| Formula | Symmetry | Functional | Result |
|---|---|---|---|
| Cs3SrAg2(SCN)7 | I-42m | DFT (r2SCAN) | E above hull 138 meV atom⁻¹; cohesive energy per atom 4.69 eV atom⁻¹; calculated density 2.96 g/cm3 |
| CoZn4 | I4/m | DFT (r2SCAN) | d ln μ/d ln V of the magnetic moment μ 1.23; bulk modulus −V(∂P/∂V) 119 GPa |
| Zr6VZn5 | Cmmm | DFT (r2SCAN) | average net Bader charge per Zr atom 1.03 e; average net Bader charge per V atom -0.50 e; average net Bader charge per Zn atom -1.14 e |
| Mo2RhPt6 | C2/m | DFT (r2SCAN) | real part of the dielectric function at 633 nm -11; imaginary part of the relative permittivity at 633 nm 56 |
| KCaP3O9 | P-6c2 | DFT (r2SCAN) | electron band mass 0.55 m_e |
| MnNiCuZn | F-43m | DFT (r2SCAN) | μ_0M 1.01 T; spin polarization at the Fermi level -32 % |
| Na2BeB2O5 | C2/c | DFT (r2SCAN) | first-order pressure coefficient of the electronic gap 141 meV/GPa; computed bandgap volume deformation potential α_V -6.55 eV; computed V(∂E_g^dir/∂V) -6.95 eV; bulk modulus −V(∂P/∂V) 46.6 GPa |
| Mg2Pt2In | P4/mbm | DFT (r2SCAN) | average net Bader charge per Mg atom 1.61 e; average net Bader charge per Pt atom -1.79 e; average net Bader charge per In atom 0.36 e |
| In10GaSn4 | I4/m | DFT (r2SCAN) | DOS at the Fermi level 0.26 per eV per atom |
| Ti2PdPt | Cmmm | DFT (r2SCAN) | compression modulus 188 GPa |
| Co7Ir | Fm-3m | DFT (r2SCAN) | wavelength of the reflectance dip 440 nm; dip reflectivity R_dip 58 % |
| Ga2ThBr6 | Pnnm | r2SCAN+rVV10 shifted to the HSE06 gap | threshold energy for direct absorption of 1 per micrometer 3.99 eV; computed absorption onset energy minus bandgap 0.44 eV; threshold energy for direct absorption of 10 per micrometer 4.31 eV; absorption coefficient at 589 nm from direct transitions 0.00 per μm; photovoltaic efficiency limit of a 0.5 μm film from direct optical transitions 0.1 % |
| Rb3TlZn2F8 | P-3m1 | DFT (r2SCAN) | average net Bader charge per Rb atom 0.91 e; average net Bader charge per Tl atom 0.87 e; average net Bader charge per Zn atom 1.43 e; average net Bader charge per F atom -0.81 e |
| Ba2PdP | P2_1/m | r2SCAN+rVV10 | volume 29.9 Å3/atom |
| C5H9N3 | P2_12_12_1 | r2SCAN+rVV10 | electron band mass 6.50 m_e |
| Mo3PtCuN | P2_13 | DFT (r2SCAN) | computed band gap 0.00 eV |